Simulation summary

We ran r2SCAN on Sc2InC [P63/mmc] and found that its mean net atomic charge of Sc from Bader analysis is 1.64 e, its mean net atomic charge of In from Bader analysis is -1.04 e and its mean net atomic charge of C from Bader analysis is -2.24 e.